Computed values

a-InGaO (In:Ga = 2:1), O atom (of a hydroxyl; neighbours In at 2.13 Å (which has 6 O), In at 2.16 Å (6 O); H at 0.985 Å; 0.98 Å from the defect) at interstitial H (charge +1; as a hydroxyl; nearest metals In at 2.5 Å, In at 2.6 Å, In at 2.7 Å, In at 2.7 Å and Ga at 3.2 Å) | r²SCAN (remark: not checked against measurements; a learned potential made the glass; without the cell's charged background, about 0.2 eV higher per unit of positive charge; with the core hole its sign may differ) | initial-state O 1s binding-energy shift (relative to its element's mean in the defect-free film): 0.34 eV | initial-state O 1s binding-energy shift (relative to the same atom without the defect): 0.55 eV
amorphous In-Ga-Zn oxide (In:Ga:Zn = 1:3:2), O atom (bonded to 2 Ga and 1 Zn; to 1 In, 2 Ga and 1 Zn without the defect; 3.04 Å from the defect) at interstitial H (charge +1; as a hydroxyl; nearest metals Zn at 2.2 Å, Zn at 2.4 Å, In at 2.6 Å, Zn at 2.6 Å and Ga at 2.9 Å) | r²SCAN (remark: not checked against measurements; a learned potential made the glass; without the cell's charged background, about 0.2 eV higher per unit of positive charge; with the core hole its sign may differ) | initial-state O 1s binding-energy shift (relative to its element's mean in the defect-free film): 0.03 eV | initial-state O 1s binding-energy shift (relative to the same atom without the defect): 0.17 eV
low-density amorphous InGaZnO4 (5.24 g/cm³), O atom (bonded to 2 In and 1 Zn; 2.08 Å from the defect) at an O vacancy with one H 3.7 Å away (charge -1; as H on metal; the missing O was bonded to 1 In and 2 Zn; the metals nearest to the vacant site are In at 1.7 Å, Zn at 1.8 Å, Zn at 1.9 Å, Zn at 2.5 Å and Zn at 3.2 Å) | r²SCAN (remark: not checked against measurements; a learned potential made the glass; metals trap two of the electrons, and in HSE06 such forms are almost never as stable as charge +1; without the cell's charged background, about 0.2 eV higher per unit of positive charge; with the core hole its sign may differ) | initial-state O 1s binding-energy shift (relative to its element's mean in the defect-free film): -0.70 eV | initial-state O 1s binding-energy shift (relative to the same atom without the defect): 0.14 eV
amorphous In-Ga-Zn-O (In:Ga:Zn = 4:1:1), O atom (neighbours In at 2.23 Å (which has 6 O), In at 2.23 Å (6 O), In at 2.23 Å (6 O)), quenched, defect-free, sample ID 7 | r²SCAN (remark: not checked against measurements; a learned potential made the glass) | initial-state O 1s binding-energy shift (relative to its element's mean in the defect-free film): -0.50 eV
amorphous Ga-Zn oxide (Ga:Zn = 5:1), O atom (bonded to 1 Ga and 2 Zn; to 2 Ga and 1 Zn without the defect; 3.75 Å from the defect) at an O vacancy (charge +2; the missing O was bonded to 2 Ga and 1 Zn; nearest metals Ga at 2.1 Å, Ga at 2.5 Å, Zn at 2.6 Å, Ga at 2.9 Å and Ga at 3.3 Å) | r²SCAN (remark: not checked against measurements; a learned potential made the glass; includes a lasting rearrangement of the glass; without the cell's charged background, about 0.2 eV higher per unit of positive charge; with the core hole its sign may differ) | initial-state O 1s binding-energy shift (relative to its element's mean in the defect-free film): -0.24 eV | initial-state O 1s binding-energy shift (relative to the same atom without the defect): -0.30 eV
amorphous In-Ga-Zn oxide (In:Ga:Zn = 3:1:1), O atom (bonded to 2 In, 1 Ga and 1 Zn; 2.94 Å from the defect) at an O vacancy holding one H (charge -1; as H on metal; the missing O was bonded to 2 In and 2 Zn; nearest metals Zn at 1.7 Å, Zn at 1.9 Å, In at 2.4 Å, Zn at 2.5 Å and Ga at 3.2 Å) | r²SCAN (remark: not checked against measurements; a learned potential made the glass; it may ionize in a larger cell; metals trap two of the electrons, and in HSE06 such forms are almost never as stable as charge +1; includes a lasting rearrangement of the glass; without the cell's charged background, about 0.2 eV higher per unit of positive charge; with the core hole its sign may differ) | initial-state O 1s binding-energy shift (relative to its element's mean in the defect-free film): 0.60 eV | initial-state O 1s binding-energy shift (relative to the same atom without the defect): 0.38 eV
amorphous Ga-Zn oxide (Ga:Zn = 1:2), O atom (bonded to 2 Ga and 1 Zn; to 2 Ga and 2 Zn without the defect; 2.97 Å from the defect) at interstitial H (charge -1; as a hydroxyl; nearest metals Zn at 2.5 Å, Zn at 2.6 Å, Ga at 2.7 Å, Zn at 2.7 Å and Ga at 2.7 Å) | r²SCAN (remark: not checked against measurements; a learned potential made the glass; metals trap two of the electrons, and in HSE06 such forms are almost never as stable as charge +1; includes a lasting rearrangement of the glass; without the cell's charged background, about 0.2 eV higher per unit of positive charge; with the core hole its sign may differ) | initial-state O 1s binding-energy shift (relative to its element's mean in the defect-free film): 0.26 eV | initial-state O 1s binding-energy shift (relative to the same atom without the defect): -0.07 eV
a-InZnO (In:Zn = 1:3), O atom (bonded to 1 In and 3 Zn; 3.16 Å from the defect) at an O vacancy with one H 3.9 Å away (charge -1; as H on metal; the missing O was bonded to 1 In and 3 Zn; the metals nearest to the vacant site are Zn at 1.5 Å, Zn at 1.7 Å, Zn at 1.8 Å, Zn at 2.6 Å and Zn at 2.9 Å) | r²SCAN (remark: not checked against measurements; a learned potential made the glass; metals trap two of the electrons, and in HSE06 such forms are almost never as stable as charge +1; without the cell's charged background, about 0.2 eV higher per unit of positive charge; with the core hole its sign may differ) | initial-state O 1s binding-energy shift (relative to its element's mean in the defect-free film): -0.18 eV | initial-state O 1s binding-energy shift (relative to the same atom without the defect): 0.24 eV
a-InGaO (In:Ga = 1:5), O atom (bonded to 3 Ga; 3.87 Å from the defect) at an O vacancy holding one H (charge -1; as H on metal; the missing O was bonded to 3 Ga; nearest metals Ga at 2.0 Å, Ga at 2.2 Å, Ga at 2.2 Å, Ga at 3.4 Å and In at 3.5 Å) | r²SCAN (remark: not checked against measurements; a learned potential made the glass; it may ionize in a larger cell; metals trap two of the electrons, and in HSE06 such forms are almost never as stable as charge +1; without the cell's charged background, about 0.2 eV higher per unit of positive charge; with the core hole its sign may differ) | initial-state O 1s binding-energy shift (relative to its element's mean in the defect-free film): 0.44 eV | initial-state O 1s binding-energy shift (relative to the same atom without the defect): -0.01 eV
amorphous In-Ga oxide (In:Ga = 3:1), O atom (bonded to 2 In and 1 Ga; 3.53 Å from the defect) at an O vacancy (charge +2; the missing O was bonded to 4 In; nearest metals In at 2.2 Å, In at 2.4 Å, In at 2.7 Å, In at 2.7 Å and In at 3.3 Å) | r²SCAN (remark: not checked against measurements; a learned potential made the glass; includes a lasting rearrangement of the glass; without the cell's charged background, about 0.2 eV higher per unit of positive charge; with the core hole its sign may differ) | initial-state O 1s binding-energy shift (relative to its element's mean in the defect-free film): -0.23 eV | initial-state O 1s binding-energy shift (relative to the same atom without the defect): 0.08 eV
amorphous In-Ga-Zn-O (In:Ga:Zn = 3:1:2), O atom (bonded to 1 In and 3 Zn; 3.94 Å from the defect) at an O vacancy holding two H (charge +2; as one H on metal and a hydroxyl; the missing O was bonded to 4 In; nearest metals In at 2.1 Å, In at 2.3 Å, In at 2.3 Å, In at 2.6 Å and Ga at 3.5 Å) | r²SCAN (remark: not checked against measurements; a learned potential made the glass; without the cell's charged background, about 0.2 eV higher per unit of positive charge; with the core hole its sign may differ) | initial-state O 1s binding-energy shift (relative to its element's mean in the defect-free film): 0.28 eV | initial-state O 1s binding-energy shift (relative to the same atom without the defect): 0.15 eV
Ga2O3 (amorphous), O atom (bonded to 3 Ga; 3.01 Å from the defect) at an O vacancy holding one H (charge -1; as H on metal; the missing O was bonded to 3 Ga; nearest metals Ga at 1.4 Å, Ga at 1.7 Å, Ga at 2.1 Å, Ga at 3.1 Å and Ga at 3.5 Å) | r²SCAN (remark: not checked against measurements; a learned potential made the glass; metals trap two of the electrons; without the cell's charged background, about 0.2 eV higher per unit of positive charge; with the core hole its sign may differ) | initial-state O 1s binding-energy shift (relative to its element's mean in the defect-free film): -0.25 eV | initial-state O 1s binding-energy shift (relative to the same atom without the defect): -0.32 eV